According to PBE, a (11-20)-oriented surface of trigonal Si3Ge2Sn in P3m1 (6.0-Å-thick slab passivated with hydrogen) has an ionization potential of 4.72 eV. According to PBE+D3, a (110)-oriented surface of B1 LiCl (slab thickness = 5.4 Å) has an ionization potential of 5.95 eV. At the HSE06@PBE level, the (001) surface of monoclinic HfO2 in P21/c (5.2 Å film) shows an ionization potential of 8.38 eV. Experiment gives SrF2 (Fm-3m) an ionisation energy of 10.96 eV (printed as work function, Fermi energy plus half the gap). At the PBE level, a (110)-oriented surface of fluorite SrF2 in Fm-3m (slab thickness = 8.0 Å) shows an ionization potential of 6.11 eV. At the optB88-vdW level, a (11-20)-oriented surface of rhombohedral GaBP2 in R3m (slab thickness = 5.2 Å) shows an ionization potential of 4.45 eV. At the PBEsol level, a (11-20)-oriented surface of trigonal MgCdZn2S4 in P3m1 (slab thickness = 9.8 Å) shows an ionization potential of 6.17 eV. According to PBEsol, the (10-10) surface of Tl3InGa2C3 in P-62m (5.3 Å film) has an ionization potential of 3.67 eV. At the HSE06 level, the (11-20) surface of CdHgS2 in P3m1 (6.2 Å film) shows an ionization potential of 6.51 eV. At the PBEsol level, a (010)-oriented surface of monoclinic Ge3Si2C in Cm (slab thickness = 3.6 Å) shows an ionization potential of 4.94 eV. At the HSE06@PBE level, a nanosheet of orthorhombic Bi2Se3 in Pnma (layer count 1) shows an ionization potential of 5.94 eV. At the SCAN level, a (110)-oriented surface of B3 AlP (slab thickness = 7.7 Å) shows an ionization potential of 6.08 eV. According to LAK, a nanosheet of trigonal SnSSe in P3m1 (4 monolayers) (remark: doubtful) has an ionization potential of 6.72 eV. According to PBE, the (10-10) surface of wurtzite LiBr in P63mc (7.2 Å film) has an ionization potential of 7.14 eV. According to PBE, a nanosheet of Ga2TeSe (remark: doubtful) has an ionization potential of 5.57 eV. According to PBE, a nanosheet of MoWS4 has an ionization potential of 5.78 eV. At the PBEsol level, a slab cut parallel to the (110) plane of InSb (slab thickness of about 11 Å) shows an ionization potential of 4.54 eV. According to PBE, a sheet of Sn3SiS8 has an ionization potential of 6.62 eV. According to r2SCAN+D4, a (11-20)-oriented surface of rhombohedral InGaAsBi in R3m (slab thickness = 11.0 Å) has an ionization potential of 4.58 eV. According to PBE, a slab cut parallel to the (100) plane of LaSbTe (≈9-Å-thick layer, indices in the ordered crystal's lattice basis) has an ionization potential of 4.34 eV. According to PBEsol+D3(BJ), a (0001)-oriented surface of β-Si3N4 (slab thickness = 7.3 Å) has an ionization potential of 5.71 eV. According to HSE06@PBE, a (10-11)-oriented surface of rhombohedral Li6TeO6 in R-3 (slab thickness = 10.0 Å) has an ionization potential of 6.33 eV. According to PBEsol, the (11-20) surface of MgZnO2 in P-6m2 (7.0 Å film) has an ionization potential of 4.84 eV. At the PBE level, a (110)-oriented surface of orthorhombic HfSiTe4 in Cmc21 (slab thickness = 11.4 Å) shows an ionization potential of 4.70 eV. At the optB88-vdW level, a sheet of InGaSe2 in P63mc (1 layer) (remark: doubtful) shows an ionization potential of 6.05 eV. At the PBEsol level, the (100) surface of ZrTiO4 in C2/m (10.1 Å film) shows an ionization potential of 6.03 eV. At the PBE+D3 level, a nanosheet of monoclinic Li2TeO3 in C2/c (layer count 1) shows an ionization potential of 5.43 eV. At the PBEsol level, a (001)-oriented surface of monoclinic HfTiO4 in C2/m (slab thickness = 12.9 Å) shows an ionization potential of 6.76 eV. According to rev-vdW-DF2, a sheet of WMo3O12 in Cm (2 layers) (remark: doubtful) has an ionization potential of 8.84 eV. According to LDA, a slab cut parallel to the (11-20) plane of InGaAlAs3 (approximately 8 Å thick, indexed in the ordered unit cell, with Sb on the outermost As sites) has an ionization potential of 5.14 eV. According to PBE+D3(BJ), a nanosheet of AgI-IV (layer count 1) has an ionization potential of 5.63 eV. According to HSE06@PBE, a (001)-oriented surface of cubic Na3SbS4 in I-43m (slab thickness = 10.7 Å) has an ionization potential of 6.98 eV. According to PBEsol+D3(BJ), a (010)-oriented surface of monoclinic SnSi2N4 in P21/m (slab thickness = 6.1 Å) has an ionization potential of 5.76 eV.